Compound & System & Theory & Remark & Result \\
\hline
gaseous InOI & name: iodooxoindium & ωB97M-V//ωB97X-D3(BJ) & not checked against measurements & vertical ionization energy 9.10 eV; adiabatic ionization energy (the cation is rearranged) 7.73 eV; adiabatic electron affinity 2.16 eV \\
unsupported 6-cation-layer slab model of the (0001) surface of α-Ga₂O₃ (corundum, R-3c) & Miller indices referred to a 5.0 × 5.0 × 13.4 Å cell, 1 H₂O adsorbed per 22 Å² surface cell on each side & r2SCAN+rVV10 & not checked against measurements & spacing between cation layers 1 and 2 (counted from the surface, mean of both faces) 2.077 Å; spacing between cation layers 2 and 3 (counted from the surface, mean of both faces) 2.290 Å; spacing between cation layers 3 and 4 (counted from the surface, mean of both faces) 2.232 Å \\